First-principles data

Task: estimate the rev-vdW-DF2 result for the reaction CH3NHC* → CH3NC* + H* on Ru(0001) (remark: this method missed its lab check).
Answer: forward activation barrier from the adsorbed reactant 1.15 eV

Q: What does a collision-limit estimate on CCSD(T)//PBE0-D3(BJ) give for the gas-phase reaction Zr(NMe2)3(OEt) → Zr(NMe2)2(OEt) + NMe2 (remark: not checked against measurements)?
A: The upper bound on log10(k∞/s⁻¹) at 200 °C is -21.3, the upper bound on log10(k∞/s⁻¹) at 300 °C is -14.3 and the upper bound on log10(k∞/s⁻¹) at 400 °C is -9.3.